crystal; symmetry; functional; B0 [GPa]
hexagonal Sr2Ag2SbP; P-6m2; r2SCAN+rVV10; 56